crystal & symmetry & functional & remark & result & measured \\
\hline
NbIr3AlSi & I4/mmm & r²SCAN & - & density 14.31 g/cm³; mean distance to the nearest neighbour 2.567 Å; lattice constant a 4.082 Å; lattice constant c 20.18 Å; mean distance from Al to its 8 nearest neighbours 2.541 Å; mean distance from Si to its 8 nearest neighbours 2.542 Å & - \\
Ba$_3$N$_6$Sr$_3$Ta$_2$ & Pm, #6 & HSE & - & density 5.949 g/cm³; mean distance to the nearest neighbour 2.254 Å; lattice constant a 7.283 Å; lattice constant b 5.650 Å; lattice constant c 7.684 Å; β of the conventional cell 98.39 ° & - \\
Pd3AgCu2Au2In4 & P3m1 & r²SCAN & - & density 11.47 g/cm³; mean distance to the nearest neighbour 2.713 Å; lattice constant a 4.562 Å; lattice constant c 11.30 Å; mean distance from Cu to its 14 nearest neighbours 2.969 Å; mean distance from Au to its 14 nearest neighbours 2.984 Å & - \\
Br$_6$LiRbSn & P312, #149 & HSE & - & density 3.498 g/cm³; mean distance to the nearest neighbour 2.732 Å; lattice constant a 6.987 Å; lattice constant c 7.753 Å; mean distance from Br to its 2 nearest neighbours 2.684 Å & - \\
Fe$_4$H$_4$TiZr$_3$ & Fmm2, #42 & r²SCAN & doubtful: the cells may be in different spin or electronic states, so their differences needn't come from the stated change & density 6.733 g/cm³ & - \\
Ge$_3$Ni$_4$Pd$_4$Sn & Fmm2, #42 & r²SCAN & - & density 9.767 g/cm³; mean distance to the nearest neighbour 2.420 Å; lattice constant a 7.310 Å; lattice constant b 7.330 Å; lattice constant c 12.66 Å; mean distance from Sn to its 9 nearest neighbours 2.590 Å & - \\
GeLa$_4$Si$_3$Zn$_4$ & C2, #5 & GGA-PBEsol & - & density 6.203 g/cm³; mean distance to the nearest neighbour 2.673 Å; lattice constant a 6.000 Å; lattice constant b 14.49 Å; lattice constant c 5.999 Å; β of the conventional cell 90.23 ° & - \\
Ba$_2$Ge$_2$Mg$_6$Si & Amm2, #38 & r²SCAN & - & density 3.432 g/cm³; mean distance to the nearest neighbour 2.879 Å; lattice constant a 4.617 Å; lattice constant b 14.69 Å; lattice constant c 8.474 Å; mean distance from Ge to its 5 nearest neighbours 2.798 Å & - \\
Ba4SrAu2O8 & I4/mmm & HSE & - & density 7.550 g/cm³; mean distance to the nearest neighbour 2.256 Å; lattice constant a 8.556 Å; lattice constant c 6.964 Å; mean distance from Ba to its 8 nearest neighbours 2.781 Å; mean distance from Sr to its 8 nearest neighbours 2.772 Å & - \\
Ge2SbTe3 & P21/m & r2SCAN+rVV10 & - & density 5.926 g/cm³; mean distance to the nearest neighbour 2.748 Å; lattice constant a 8.611 Å; lattice constant b 3.976 Å; lattice constant c 10.64 Å; β of the conventional cell 91.16 ° & - \\
Pt$_3$Se$_5$Te & Cm, #8 & r2SCAN+D3(BJ) & - & density 9.492 g/cm³; mean distance to the nearest neighbour 2.530 Å; lattice constant a 12.26 Å; lattice constant b 3.790 Å; lattice constant c 8.396 Å; β of the conventional cell 96.45 ° & - \\
Ti3TaNb2GeSi2 & Amm2 & r²SCAN & - & density 7.375 g/cm³; mean distance to the nearest neighbour 2.589 Å; lattice constant a 3.553 Å; lattice constant b 11.83 Å; lattice constant c 6.849 Å; mean distance from Nb to its 11 nearest neighbours 2.879 Å & - \\
Ca2TiGeO6 & I4/m & HSE & - & density 4.586 g/cm³; mean distance to the nearest neighbour 1.998 Å; lattice constant a 5.301 Å; lattice constant c 7.644 Å; mean distance from Ti to its 6 nearest neighbours 1.939 Å; mean distance from Ge to its 6 nearest neighbours 1.882 Å & - \\
Cd2SePo & I-42d & r²SCAN & - & density 6.392 g/cm³; mean distance to the nearest neighbour 2.732 Å; lattice constant a 6.445 Å; lattice constant c 12.83 Å; mean distance from Se to its 4 nearest neighbours 2.673 Å & - \\
La2Si2O7 & P43212 & r²SCAN & - & density 4.838 g/cm³; mean distance to the nearest neighbour 1.759 Å; lattice constant a 6.970 Å; lattice constant c 12.60 Å; mean distance from La to its 7 nearest neighbours 2.500 Å & La2Si2O7 (type G (pseudo-orthorhombic, P21/n), P21/c): density 4.61 g/cm³ (powder, 293 K, pycnometer) \\
KZrO3 & C2/m & HSE & - & density 4.097 g/cm³; mean distance to the nearest neighbour 2.030 Å; lattice constant b 4.132 Å; lattice constant c 7.224 Å; β of the conventional cell 119.6 °; mean distance from Zr to its 6 nearest neighbours 2.112 Å & - \\
YbPd2 & Fd-3m & r²SCAN & - & density 11.82 g/cm³ & - \\
NbNi$_{12}$TaV$_2$ & Fmm2, #42 & r²SCAN & - & density 9.760 g/cm³; mean distance to the nearest neighbour 2.460 Å; lattice constant a 8.283 Å; lattice constant b 10.02 Å; lattice constant c 8.853 Å; mean distance from Ta to its 12 nearest neighbours 2.557 Å & - \\
Ni$_4$O$_4$STe$_3$ & I4mm, #107 & GGA-PBEsol & - & density 6.077 g/cm³; mean distance to the nearest neighbour 2.085 Å; lattice constant a 5.283 Å; lattice constant c 13.97 Å; mean distance from Te to its nearest neighbour 2.499 Å; mean distance from S to its nearest neighbour 2.183 Å & - \\
Ag$_5$As$_2$NaS$_8$ & Pm, #6 & r²SCAN & - & density 4.364 g/cm³; mean distance to the nearest neighbour 2.325 Å; lattice constant a 6.578 Å; lattice constant b 8.026 Å; lattice constant c 6.982 Å; β of the conventional cell 90.97 ° & - \\
Co$_7$RhW & Imm2, #44 & r²SCAN & - & density 11.06 g/cm³; mean distance to the nearest neighbour 2.487 Å; lattice constant a 3.592 Å; lattice constant b 7.662 Å; lattice constant c 7.632 Å; mean distance from Rh to its 12 nearest neighbours 2.568 Å & - \\
Ta3VCo2 & Fmm2 & r²SCAN & - & density 13.46 g/cm³; mean distance to the nearest neighbour 2.520 Å; lattice constant a 4.904 Å; lattice constant b 8.469 Å; lattice constant c 8.456 Å; mean distance from Ta to its 15 nearest neighbours 2.927 Å & - \\
AsSc$_4$SeTe$_3$ & Cm, #8 & r²SCAN & - & density 5.122 g/cm³; mean distance to the nearest neighbour 2.727 Å; lattice constant a 12.59 Å; lattice constant b 5.831 Å; lattice constant c 8.854 Å; β of the conventional cell 134.4 ° & - \\
RbSc$_5$SeTe$_7$ & Cm, #8 & r²SCAN & - & density 4.845 g/cm³; mean distance to the nearest neighbour 2.904 Å; lattice constant a 21.19 Å; lattice constant b 4.159 Å; lattice constant c 10.41 Å; β of the conventional cell 106.7 ° & - \\